{"compound": "CoVO3", "space_group": "Cmcm", "method": "DFT-PBEsol", "remark": "doubtful", "incompressibility [GPa]": 141}
{"compound": "SrLiSF", "space_group": "P4/nmm", "method": "BEEF-vdW", "incompressibility [GPa]": 48}
{"compound": "MnZnCo₂Se₄", "space_group": "P4̄2m", "method": "DFT-PBEsol", "remark": "doubtful", "incompressibility [GPa]": 42}
{"compound": "V2FePd5", "space_group": "I4/mmm", "method": "DFT-r2SCAN", "remark": "doubtful", "incompressibility [GPa]": 170}
{"compound": "Cu₄TiSe₄", "space_group": "I4̄2m", "method": "PET-OMat-S (machine-learned potential)", "incompressibility [GPa]": 59}
{"compound": "Fe₄AlGa₃Ge₄", "space_group": "I4mm", "method": "SevenNet-l3i5 (machine-learned potential)", "incompressibility [GPa]": 108}
{"compound": "CuGaAl₂", "space_group": "Cmcm", "method": "DFT-PBEsol", "incompressibility [GPa]": 90}
{"compound": "Rb₄K₄Se₃S", "space_group": "Pm", "method": "MACE-MPA-0 (machine-learned potential)", "incompressibility [GPa]": 17}
{"compound": "Pt₄Cu", "space_group": "I4/m", "method": "EAM (force field)", "incompressibility [GPa]": 273}
{"compound": "MgPt₂Al", "space_group": "P4/mmm", "method": "DFT-r2SCAN", "incompressibility [GPa]": 176}
{"compound": "Ca6AgAuGa4", "space_group": "I4/mmm", "method": "PET-OMat-S (machine-learned potential)", "incompressibility [GPa]": 39}
{"compound": "In₅Ga₂As₃Bi₄", "space_group": "R3m", "method": "DFT-PBEsol", "incompressibility [GPa]": 43}
{"compound": "Zr₃ScAu₄", "space_group": "I4mm", "method": "DFT-HSE06", "incompressibility [GPa]": 126}
{"compound": "Sr2Ge", "space_group": "Fm-3m", "method": "PET-OMat-S (machine-learned potential)", "incompressibility [GPa]": 27}
{"compound": "Al2Si2O7", "space_group": "C2/m", "method": "DFT-PBEsol", "incompressibility [GPa]": 200}
{"compound": "B₄NPAs₂", "space_group": "Pm", "method": "MACE-MPA-0 (machine-learned potential)", "remark": "doubtful: the cell is unstable against strain in DFT", "incompressibility [GPa]": 171}
{"compound": "Ca5Se4Te", "space_group": "Immm", "method": "DFT-PBEsol", "incompressibility [GPa]": 49}
{"compound": "Zr₂Pt₂GeSn", "space_group": "R3m", "method": "DFT-PBEsol", "incompressibility [GPa]": 152}
{"compound": "Pb₃Zn₂S₂Te₃", "space_group": "Cm", "method": "DFT-PBEsol", "incompressibility [GPa]": 25}
{"compound": "Hf₄TeSe₃", "space_group": "C2", "method": "PET-OMat-S (machine-learned potential)", "incompressibility [GPa]": 125}
{"compound": "Ta₃InC", "space_group": "Cmcm", "method": "DFT-PBEsol", "incompressibility [GPa]": 194}
{"compound": "SrHfP₂O₈", "space_group": "C2/m", "method": "DFT-PBEsol", "incompressibility [GPa]": 65}
{"compound": "MgHfF₆", "space_group": "R3̄", "method": "DFT-PBEsol", "incompressibility [GPa]": 56}
{"compound": "Hf₅Cu", "space_group": "P4/mmm", "method": "DFT-PBEsol", "incompressibility [GPa]": 117}
{"compound": "SnSi2", "space_group": "C2/m", "method": "DFT-r2SCAN", "incompressibility [GPa]": 74}
{"compound": "In₃P₂As", "space_group": "C222", "method": "GFN1-xTB (tight binding)", "incompressibility [GPa]": 62}
{"compound": "CaMgAgY", "space_group": "F4̄3m", "method": "DFT-r2SCAN", "incompressibility [GPa]": 43}
{"compound": "SrCu₂GeP", "space_group": "I4mm", "method": "DFT-PBEsol", "incompressibility [GPa]": 90}
{"compound": "ScTaAl4", "space_group": "F-43m", "method": "DFT-PBEsol", "incompressibility [GPa]": 124}
{"compound": "KNbS₂", "space_group": "P6̄m2", "method": "MACE-MPA-0+D3(BJ) (machine-learned potential)", "incompressibility [GPa]": 91}
{"compound": "HgCd₂S₂Se", "space_group": "I4̄m2", "method": "DFT-PBEsol", "incompressibility [GPa]": 58}
{"compound": "MgHgSi₂As₄", "space_group": "I4̄", "method": "DFT-r2SCAN", "incompressibility [GPa]": 67}